DFT results

r2SCAN+U+rVV10 gives Li4Co3Ti3Sb2O16 (No. 8) a ΔEf of -2.3 eV per atom.